Calculations on Ba substituting for K in K3Ir2O6 (R-3) (1 in 12) with LDA (remark: doubtful: it includes the strain energy of another functional's geometry) yield an energy of substitution of -2.37 eV.
With vdW-DF3-opt1, we obtain for the Nb_{Zr} defect in Rh₅ZrSc₄ (P4/mmm) (1 of 4 replaced) (remark: doubtful: it includes the strain energy of another functional's geometry) an energy of substitution of 1.18 eV.
With HSE06, we obtain for Ru substituting for Co (next to 8 Si) in MoCo3Si5 (I-4m2) (1 in 12) an energy of substitution of 0.00 eV.
Calculations on Si substituting for As (9-fold site) in CaPd6As4 (P-6m2) (1 in 12) with vdW-DF3-opt2 yield an energy of substitution of -1.03 eV.
Calculations on the Pb_{Sb} defect (site 1 of 2) in BiSc₈Sb₅ (I4̄) (1 of 10 replaced) with MS2 (remark: doubtful: it includes the strain energy of another functional's geometry) yield an energy of substitution of 1.07 eV.
Calculations on the Mo_{Nb} defect (next to 2 As and 4 P) in NbTaAsP (P1) (1 of 12 replaced) with PBEsol yield an energy of substitution of 0.92 eV.
Calculations on Re substituting for In in chalcopyrite AgInS2 (I-42d) (1 in 8) with rev-vdW-DF2 (remark: doubtful: it includes the strain energy of another functional's geometry) yield an energy of substitution of 2.79 eV.
Calculations on the Sb_{P} defect in RhLaP (I4₁md) (1 of 10 replaced) with PBEsol yield an energy of substitution of 1.18 eV.
Calculations on the Ni_{Zn} defect in ZnPtSr (P6̄m2) (1 of 8 replaced) with r2SCAN (remark: doubtful) yield an energy of substitution of 0.94 eV.
Calculations on Hf substituting for Nb (6-fold site) in LuAlNb2O8 (P1) (1 in 6) with HSE06 (remark: doubtful: two programs disagree under PBEsol) yield an energy of substitution of 0.55 eV.
With LDA, we obtain for the Zn_{Al} defect in AlAgZr (P6₃/mmc) (1 of 12 replaced) (remark: doubtful: it includes the strain energy of another functional's geometry) an energy of substitution of 0.27 eV.
Calculations on Cl substituting for S in FeSeS (P21/c) (1 in 8) with WC (remark: doubtful: it includes the strain energy of another functional's geometry) yield an energy of substitution of 1.04 eV.
Calculations on the Sn_{Fe} defect in epsilon-Fe (1 of 36 replaced) with r2SCAN (remark: doubtful: the cells may be in different spin or electronic states, so their differences needn't come from the stated change) yield an energy of substitution of -16.82 eV.
With MACE-MPA-0 (machine-learned potential), we obtain for a substitutional vanadium impurity at the Ti site (site 2 of 3) in Al₉Mo₃Ti₄ (P4/mmm) (1 of 8 replaced) an energy of substitution of 0.57 eV.
With PBEsol, we obtain for the Br_{O} defect (site 2 of 4) in SiO₂ (Cc) (1 of 24 replaced) an energy of substitution of 5.89 eV.
Calculations on the Re_{Fe} defect in α-FeSi₂ (1 of 8 replaced) with HSE06 yield an energy of substitution of -0.53 eV.